At the PBEsol on HSE06 geometries level, an O vacancy with added 2 H (charge +4; 1.6 Å into the amorphous Al2O3 from the interface; nearest its centre are O at 1.3 Å, H at 1.4 Å and O at 1.8 Å) in a stack of amorphous InGaZn$_{4}$O$_{7}$ with an amorphous Al$_{2}$O$_{3}$ overlayer (remark: atoms' shifts narrowly missed their lab check; one small model of the interface; includes a wider rearrangement of the stack; atoms move off their sites; the passivant doesn't stay bonded at the defect) shows a defect-induced initial-state O 1s core-level shift for one atom 1.3 Å from the defect center of 3.73 eV, a defect-induced initial-state O 1s core-level shift for one atom 1.8 Å from the defect center of 2.08 eV, a defect-induced initial-state Al 2p core-level shift for one atom 1.8 Å from the defect center of 1.50 eV, a defect-induced initial-state Al 2p core-level shift for one atom 2.3 Å from the defect center of 1.56 eV, a defect-induced initial-state O 1s core-level shift for one atom 2.5 Å from the defect center of 1.18 eV and a defect-induced initial-state O 1s core-level shift for one atom 2.7 Å from the defect center of 1.55 eV.
At the PBEsol on HSE06 geometries level, an O vacancy (charge +2; 2.7 Å into the amorphous Al2O3 from the interface at the Ga face (0001) of GaN; nearest its centre are O at 1.4 Å, Al at 1.7 Å and O at 1.8 Å) in a stack of Al$_{2}$O$_{3}$ layer on the (0001) surface of GaN (remark: atoms' shifts narrowly missed their lab check; one small model of the interface; the glass has partly ordered; includes a wider rearrangement of the stack; atoms move off their sites) shows a defect-induced initial-state O 1s core-level shift for one atom 1.4 Å from the defect center of 1.31 eV, a defect-induced initial-state Al 2p core-level shift for one atom 1.7 Å from the defect center of 0.51 eV, a defect-induced initial-state O 1s core-level shift for one atom 1.8 Å from the defect center of 0.72 eV, a defect-induced initial-state Al 2p binding-energy shift for one atom 1.8 Å from the defect center (lower-valued of 2 site types at that distance) of -0.05 eV, an initial-state Al 2p BE shift due to the defect for the atom with the higher of 2 distinct values 1.8 Å from its center of 0.27 eV and a defect-induced initial-state O 1s core-level shift for one atom 1.9 Å from the defect center of 0.75 eV.